Calculated properties

| Crystal | Symmetry | Case | Functional | Valence band maximum below the vacuum level [eV] |
|---|---|---|---|---|
| (0001) WLa6O12 surface | R-3, rhombohedral | 3 O termination above 3 O and 3 La, from the bulk band edges | r2SCAN | 5.76 |